{"formula": "rock-salt SnSe", "sg": "Fm-3m", "case": "(001) surface, 6.0 Å film", "xc": "PBE", "remark": "doubtful: it includes the strain energy of another functional's geometry", "E_surf [J m-2]": 0.2}
{"formula": "Mg3Sc", "case": "(111)-oriented slab, about 8 Å thick", "xc": "PBEsol", "workfunction [eV]": 3.7}
{"formula": "naquite (iron monosilicide)", "case": "(001) surface, 8.8 Å film", "xc": "r2SCAN", "magnetization M [Bohr magnetons per atom]": 0.8}
{"formula": "Cu2O (cuprous oxide)", "sg": "Pn-3m", "case": "N substituting for O, 1 in 8", "xc": "r2SCAN", "ΔE_sub [eV]": 2.6}
{"formula": "Ga5Al3N3Sb3As2", "sg": "P3m1", "xc": "MS2", "calculated band gap [eV]": 0.0}
{"formula": "zinc-blende gallium nitride(110) surface", "case": "8.0 Å film", "xc": "PET-OMAD-S (machine-learned potential)", "E_surf [J m-2]": 1.9}
{"formula": "InGaN2", "sg": "P3m1", "case": "neutral N interstitial, 36-atom cell, from the pure elements", "xc": "PBEsol+D3", "remark": "doubtful: it includes the strain energy of another functional's geometry", "defect formation enthalpy ΔH_f [eV]": 2.8}
{"formula": "AlCu", "sg": "P4/mmm", "case": "Ag substituting for Cu, under +1.5% of biaxial strain in the (001) plane, 1 in 16", "xc": "PBEsol", "lattice constant a [Å]": 2.860, "lattice constant c [Å]": 3.239, "average nearest-neighbor distance at the 14-coordinate dopant site [Å]": 2.801, "change in average atomic volume [%]": 2.194}